First-principles data

PBE+D3(BJ) gives a neutral vacant Sn site (site 3 of 3) in Sn3S2Se4 (P3m1, No. 156) (periodic cell with 36 atoms) an average outward displacement of the defect's nearest neighbors of -0.263 angstrom and a maximum host-atom displacement of 1.561 angstrom.

r²SCAN gives the (001) surface of Pt2Mo-type VNi2 (Immm) (11.1 Å film) a WF of 4.99 eV.

GGA-PBE predicts that O substituting for N (next to 3 Hf and 3 Zr) in Hf2Zr2N3 (R3m) (under -0.8% of biaxial strain in the (0001) plane (on the ordered crystal's own axes), 1 in 12) has a length of lattice vector a of 3.195 angstrom, a length of lattice vector c of 32.13 angstrom, an avg. dopant–NN distance (6 neighbors) of 2.349 angstrom and a volume change per atom of 0.052 %.

GGA-PBEsol gives Cd2SSe(11-20) (R-3m, No. 166) (7.8 Å thick) a valence band maximum below the vacuum level of 5.11 eV.

GGA-PBE predicts that a Cl atom occupying a N lattice site in WMoN2 (P6_3/mmc, No. 194) (1 out of 16) has a DOS within ~0.4 eV of EF of 0.476 states/eV per atom.

HSE06@PBE gives CsRbI2(11-20) (R-3m, No. 166) (10.8 Å thick) a calculated Eg of 4.32 eV.

HSE06@PBE gives Mg6S2Se3Te (Pm, No. 6) a calculated Eg of 2.62 eV.

PET-MAD-S 1.6 (machine-learned potential) gives Si6Sn3GeC2 (P3, No. 143) a ΔHf of 0.23 eV per atom.